Computed values

r2SCAN run on scheelite HfGeO4 finished: bulk modulus = 238 GPa; vs measured: bulk modulus 242 GPa
r²SCAN+rVV10 run on Rb2MgHfO4 (No. 10) finished: net magnetic moment = 0.00 μB/atom